{"formula": "P21/c Hf₀.₅Zr₀.₅O₂ with 6.25% of the cations replaced by Ca, charge-balanced by O vacancies at 3.12% site concentration", "case": "Hf₁₅Zr₁₅Ca₂O₆₂ SQS supercell, one configuration, matched to the polar phase's (001) plane at 0% biaxial strain, own lowest-energy orientation", "xc": "PBEsol", "remark": "not checked against measurements", "shortest lattice parameter of the pseudocubic cell [Å]": 5.039, "intermediate axis length of the pseudocubic unit cell [Å]": 5.249, "largest pseudocubic lattice parameter [Å]": 5.296}
{"formula": "Ir(111), with a quarter layer of O in fcc hollows (2×2)", "case": "surface Ir atom (bonded to 9 Ir, and to O of the adsorbate; 1.2 Å below the adsorbate-free surface's top heavy atom) beside intact adsorbed O2, coverage 0.98 per nm²", "xc": "PBEsol ΔSCF on r²SCAN+rVV10 geometries", "BE(Ir 4f7/2) relative to the Fermi edge with single-line experimental calibration [eV]": 60.61, "Ir 4f7/2 relative binding energy (substrate line set to zero) [eV]": -0.19}
{"formula": "amorphous In-Ga-Zn-O (In:Ga:Zn = 1:3:6)", "case": "O atom (bonded to 1 Ga and 3 Zn; 2.98 Å from the defect) at an O vacancy (charge 0; the missing O was bonded to 4 Zn; nearest metals Zn at 1.6 Å, Zn at 1.7 Å, Zn at 1.8 Å, Zn at 1.9 Å and Zn at 2.7 Å)", "xc": "LAK on r²SCAN geometries", "remark": "such values missed their lab check; a learned potential made the glass", "¹⁷O quadrupole coupling constant (C_Q) [MHz]": 2.67}
{"formula": "clean Si(001)-2×1, strained by −1.5% in its plane", "case": "reaction Si2H6(g) → SiH3* + SiH3* (dissociative adsorption; the two halves go to facing atoms of two dimer rows) at whichever two nearby dimer atoms give the lowest path (bare Si and bare Si), 2.29 nm² cell", "xc": "rev-vdW-DF2//r²SCAN+rVV10", "remark": "r2SCAN+rVV10 missed its lab check on barriers; a state with two lone dangling bonds may have a lower, spin-polarized form", "activation barrier from the adsorbed state [eV]": 0.50, "transition-state energy relative to the separated reactants [eV]": -0.10, "energy barrier of the reverse step [eV]": 1.65, "energetic span δE, max(E_j − E_i) with state j after state i [eV]": 0.50}
{"formula": "MgF2(110)", "case": "reaction Mg* + 2 F* + HNMe2(g) → Mg vacancy + MgF(NMe2)(g) + HF(g) at a top Mg atom (originally bonded to 5 F), 1.58 nm² cell", "xc": "r²SCAN+rVV10", "remark": "this method missed its lab check on which materials etch", "net reaction energy per atom removed [eV]": 7.66}
{"formula": "splitting of adsorbed Al(N(CH₃)₂)F₂ into surface-bound Al(N(CH₃)₂)F and one fluorine adatom on the Al/Co-terminated (110) face of CoAl", "xc": "optB88-vdW//rev-vdW-DF2", "remark": "the same calculation in rev-vdW-DF2 missed its lab check; no saddle was found on the path", "energy barrier of the proposed pathway from the adsorbed reactant [eV]": 0.74, "E_a,app along the proposed path (gas-phase reactant as reference) [eV]": -1.57}
{"formula": "isolated S⁰–Ag⁰ atom pair", "case": "lowest electronic state found, classical scattering, repulsive part of the potential, vs. center-of-mass energy", "xc": "scalar-relativistic ωB97M-V", "remark": "not checked against measurements", "diffusion cross section at 100 eV [Å²]": 3.75, "diffusion cross section at 300 eV [Å²]": 2.35, "diffusion cross section at 1000 eV [Å²]": 1.25, "diffusion cross section at 3000 eV [Å²]": 0.605}
{"formula": "the reaction MoO2Cl2* → MoOCl2* + O* on Si-terminated tetragonal MoSi2(112) precovered with 7.3 O per nm²", "case": "1.24 nm² cell", "xc": "harmonic transition-state theory on RPBE//rev-vdW-DF2", "remark": "the layer has a lower arrangement that the search missed; the surface itself rearranges; may include a further rebuilding of the surface; only an estimate, as no saddle converged; may be too fast, as any rise to the separated fragments isn't counted", "log10 of the reactive sticking probability at 300 °C, assuming no blocking by the layer": 0.0}
{"formula": "Hf₀.₅Zr₀.₅O₂ (Pca2₁) doped with Ce at 6.25% of the cation sublattice", "case": "Hf₁₅Zr₁₅Ce₂O₆₄ SQS supercell, one configuration, matched to the polar phase's (111) plane at -2% biaxial strain, own lowest-energy orientation", "xc": "r²SCAN+rVV10", "effective coordination number (ECN) of O": 3.4, "mean bond length of oxygen atoms [Å]": 2.132}
{"formula": "hafnium oxide HfO₂", "sg": "Pca2₁", "case": "Heᵢ, at the energy minimum of the migration path", "xc": "HSE06", "remark": "a rival form or path lies close; not checked against measurements", "defect relaxation volume for q = 0 [Å3]": 4.2}
{"formula": "barium nickel phosphide BaNi₂P₂", "sg": "I4/mmm", "case": "structure optimized with r2SCAN", "xc": "LAK + Boltzmann transport with a constant mean free path", "remark": "the same calculation in r2SCAN missed its lab check; a component's sign depends on the scattering that is assumed; so anisotropic that a polycrystal's value can lie far from the mean", "initial slope dρ_H/dB of the ordinary Hall resistivity for B ∥ a at 295 K (negative if electron-like) [×10⁻¹⁰ m³/C]": -1.13, "295 K low-field ordinary Hall coefficient (B along c, electrons negative, holes positive) [×10⁻¹⁰ m³/C]": 0.374, "direction-averaged initial slope dρ_H/dB of the ordinary Hall resistivity at 295 K (negative if electron-like) [×10⁻¹⁰ m³/C]": -0.627}
{"formula": "gas-phase negative ion formation via e⁻ + CBrI → CBr⁻ + I", "xc": "B2GP-PLYP-D3(BJ)//ωB97X-D3(BJ)", "remark": "not checked against measurements", "0 K thermochemical threshold energy [eV]": 0.53}
{"formula": "amorphous In-Ga-Zn-O (In:Ga:Zn = 2:1:1)", "case": "In atom (bonded to 7 O; to 6 O without the defect; 3.56 Å from the defect) at an O vacancy holding one H (charge -1; as H on metal; the missing O was bonded to 3 In and 1 Ga; nearest metals In at 1.8 Å, In at 2.4 Å, Ga at 2.6 Å, In at 3.5 Å and In at 3.6 Å)", "xc": "LAK on r²SCAN geometries", "remark": "such values missed their lab check, which had only other elements; a learned potential made the glass; it may ionize in a larger cell; metals trap two of the electrons, and in HSE06 such forms are almost never as stable as charge +1; includes a lasting rearrangement of the glass", "¹¹⁵In quadrupolar coupling constant C_Q [MHz]": 101}
{"formula": "wurtzite GaN containing 41.7 at.% indium relative to total cations", "case": "fully relaxed Ga₂₈In₂₀N₄₈ supercell, one special quasi-random structure", "xc": "r²SCAN+rVV10", "mean in-plane Born effective charge of Ga (plane normal to c) [e]": 2.70, "average Born effective charge of Ga along the c axis [e]": 2.84, "mean in-plane Born effective charge of In (plane normal to c) [e]": 2.80, "average Born effective charge of In along the c axis [e]": 2.96, "mean in-plane Born effective charge of N (plane normal to c) [e]": -2.74, "average Born effective charge of N along the c axis [e]": -2.89}
{"formula": "clean Ru(0001)", "case": "inhibitor layer of (diethylamino)trimethylsilane (bound by SiMe3(NEt2) → SiC7H18N* + ½ H2), lateral cell area: 1.57 nm²", "xc": "optB88-vdW//r²SCAN+rVV10", "remark": "r2SCAN+rVV10 missed its lab check on layers' densities and losses; a molecule has in effect broken", "differential adsorption reaction energy per molecule, 0 → 0.6 molecules/nm² (negative = exothermic) [eV]": -1.28, "differential adsorption reaction energy per molecule, 0.6 → 1.3 molecules/nm² (negative = exothermic) [eV]": -0.71}
{"formula": "clean TiN(100)", "case": "reaction HfCl4 → HfCl3* + Cl* at a full inhibitor layer of butanethiol (bound by BuSH → C4H9S* + ½ H2; 5.6 per nm²), 1.78 nm² slab cell, gas phase at 10 Pa", "xc": "transition-state theory on r²SCAN+rVV10", "remark": "not checked against measurements; from a constrained structure, not a true saddle; the inhibitors move aside, over an unknown barrier; the reference layer relaxed to a lower form; the top may be a constrained point on the way into the layer; with estimated vibrations", "activation energy of the reaction from the adsorbed state, from the local Arrhenius slope at 250 °C [eV]": 2.46, "log₁₀ of the Arrhenius prefactor for the surface reaction starting from the adsorbed state, in s⁻¹, at 250 °C": 11.6, "log k (base 10, k in s⁻¹) for the surface reaction from the adsorbed state at 250 °C": -12.1, "base-10 logarithm of the reactive sticking coefficient, 250 °C": -26.5}
{"formula": "pair of neutral Xe atoms in vacuum", "case": "pair energy minus the sum of the isolated-atom energies, lowest state found", "xc": "scalar-relativistic ωB97M-V", "remark": "the same calculation in r2SCAN missed its lab check on noble gases' repulsion below 80 eV", "pair interaction energy at an interatomic distance of 1.4 Å [eV]": 93.83, "pair interaction energy at an interatomic distance of 1.5 Å [eV]": 69.73, "pair interaction energy at an interatomic distance of 1.6 Å [eV]": 52.23, "pair interaction energy at an interatomic distance of 1.8 Å [eV]": 30.60, "pair interaction energy at an interatomic distance of 2 Å [eV]": 17.82, "pair interaction energy at an interatomic distance of 2.2 Å [eV]": 10.31}
{"formula": "monoclinic Ga₂O₃", "case": "Vac_Ga–N_O, charge +4, at a 4-fold site of Ga and a 4-fold site of O, C1 but nearly Cs symmetry, local vibrational mode: the 2nd highest of 3", "xc": "HSE06 at r²SCAN's lattice", "remark": "its lab check passed, but had no case like this", "harmonic vibrational frequency [1/cm]": 1434}
{"formula": "elementary step BF₃* + * → BF₂* + F* on Rh(111)", "xc": "harmonic transition-state theory on RPBE//rev-vdW-DF2", "log10 of the backward rate constant in site⁻¹ s⁻¹ at 300 °C and unit coverages": 10.6, "log10 of the probability of reaction per surface impingement from the gas at 300 °C": -16.2}
{"formula": "4H-SiC", "sg": "P6₃mc", "case": "Vac_C–B_Si, 4H polytype, charge 0, spin 1/2, on the hexagonal site of C and the quasi-cubic site of Si, about Cs symmetry, nucleus: Si with 3 C at 1.88 Å, with the most spin", "xc": "DD-PBE0 on HSE06 geometries", "remark": "the isotropic part lacks core polarization", "isotropic ²⁹Si hyperfine parameter A_iso [MHz]": -372, "²⁹Si anisotropic hyperfine parameter b (with A∥ = a + 2b) [MHz]": -49.6}
{"formula": "α-cristobalite SiO₂(101) surface with 4.9 single silanol groups per nm²", "case": "surface O atom (bonded to H, and to O of the adsorbate; accepting an H bond from O, donating an H bond to O; 0.1 Å above the adsorbate-free surface's top heavy atom) beside reacted atomic O (turned into HO2 (with OH from the slab, on Si)), coverage 0.61 × 10¹⁴ cm⁻²", "xc": "r²SCAN ΔSCF on r²SCAN+rVV10 geometries", "remark": "its lab check passed, but had no case like this; other products may be lower", "O 1s CLS in the initial-state approximation, relative to the substrate peak [eV]": 1.63}
{"formula": "Ti(CH3)2Cp adsorbed on Si-terminated C49-TiSi2(021) (axes a < c < b)", "xc": "optB88-vdW//rev-vdW-DF2", "remark": "the same calculation in rev-vdW-DF2 missed its lab check", "formation energy referenced to solid Ti and gas-phase CH₄ and H₂ [eV]": 4.81}
{"formula": "CHNH(ads) → HCN(ads) + H(ads) on Al-terminated γ-TiAl(110)", "xc": "rev-vdW-DF2", "remark": "this method missed its lab check", "energy barrier for the surface reaction from the adsorbed initial state [eV]": 0.45}
{"formula": "ligand-exchange intermediate for WOF₄(g) + Al(CH₃)₃(g) → WO(CH₃)F₃(g) + Al(CH₃)₂F(g)", "case": "singlet, with both the reactant and the product bonds", "xc": "PW6B95-D3(BJ)//ωB97X-D3(BJ) (ωB97X-V for some structures)", "remark": "not checked against measurements", "enthalpy change from the free reactants at 298 K [kJ/mol]": -73.2}